Compound & System & Theory & Remark & Result \\
\hline
C at the Σ17 (410)[001] symmetric tilt grain boundary in fcc Cu & most stable site, one solute atom per 0.79 nm² & r2SCAN & - & shortest C-Cu distance from the solute 1.95 Å; Bader charge of the C solute -1.05 e; Voronoi volume of the C solute 7.7 Å³ \\
C at the coincidence interface of Cu(111) with Al-terminated wurtzite AlN(0001) & most stable site, one solute atom per 0.72 nm², matched at 13:9 surface cells, rotated by 13.9°, AlN strained by -2.2% and -2.2% & r2SCAN & an idealized interface, with no sites tried inside the AlN & shortest C-Cu distance from the solute 1.89 Å; shortest C-Al distance from the solute 2.12 Å; Bader charge of the C solute -1.71 e; Hirshfeld magnetic moment of the C solute 0.00 μB; Voronoi volume of the C solute 8.9 Å³ \\